First-principles data

r2SCAN gives the (013) facet of orthorhombic Li2Ta5Ru3Ir3Al2Sn3 (space group Imm2, #44) (remark: may be polar) a specific surface energy of 2.23 J/m2.

r2SCAN+D4 gives the (0001) facet of 1T-titanium diselenide a specific surface energy of 0.15 J/m2.

r2SCAN+rVV10 predicts that the (111) facet of orthorhombic thallium(I) oxalate (Tl2C2O4) (space group Pbam, #55) has a specific surface energy of 0.27 J/m2.

r2SCAN gives the (001) facet of monoclinic NaSrSiTe3 (space group C2/m, #12) (remark: may be polar) a specific surface energy of 0.58 J/m2.